Calculated properties

1. orthorhombic Al6Re (Cmcm, orthorhombic), off-center Cl on the Al site, the 8g Al site: RPBE (remark: not checked against measurements; a lower pair with a displaced host atom isn't counted) formation energy relative to that of Cl's most stable site (extreme Al-rich limit, where a native defect costs no energy) 1.57 eV, formation energy relative to that of Cl's most stable site (extreme Re-rich limit, where a native defect costs no energy) 0.36 eV, formation energy relative to that of Cl's most stable site (chemical potentials midway between their two extremes) 0.56 eV
2. hexagonal Al3Y (P63/mmc, hexagonal), substitutional Cl impurity at the Al site: DFT (r2SCAN) (remark: not checked against measurements) formation energy relative to that of Cl's most stable site (extreme Al-rich limit, where a native defect costs no energy) 0.36 eV